{"formula": "(0001)-oriented AlN with NH2 (θ = 0.75) and NH3 (θ = 0.25) on separate top Al atoms, after Cl-for-NH2 substitution at an areal density of 9.0 × 10¹⁴ cm⁻²", "case": "surface unit cell of 1.00 nm²", "xc": "r2SCAN+rVV10", "remark": "from a provisional projection; the polar slab has an unscreened field", "⟨ICOHP⟩ of Cl–Al bonds, added Cl bound to 1 Al [eV]": -6.99, "mean Cl-Al bond order (ICOBI) for added Cl bonded to 1 Al": 0.79}
{"formula": "initially bare (0001) surface of α-Al2O3 after O → 2 Cl exchange at 0.7 O sites per nm²", "case": "surface unit cell of 1.37 nm²", "xc": "r2SCAN+rVV10", "remark": "from a provisional projection", "⟨ICOHP⟩ of Cl–Al bonds, added Cl bound to 1 Al [eV]": -7.69, "mean Cl-Al bond order (ICOBI) for added Cl bonded to 1 Al": 0.92}
{"formula": "initially bare Al(110), after adsorbing 2.2 Cl per nm²", "case": "0.90 nm² cell", "xc": "r2SCAN+rVV10", "remark": "from a provisional projection", "⟨ICOHP⟩ of Cl–Al bonds, added Cl bound to 1 Al [eV]": -6.73, "mean Cl-Al bond order (ICOBI) for added Cl bonded to 1 Al": 0.83}